r2SCAN predicts that the (110) face of MgAg2Cu intermetallic [Fm-3m] (4.4 Å thick film) has a surface formation energy of 0.99 J/m2.

PET-OMAD-S (machine-learned potential) predicts that the (001) face of ScBN2 [C2/m] (9.8 Å thick film) has a surface formation energy of 0.28 J/m2.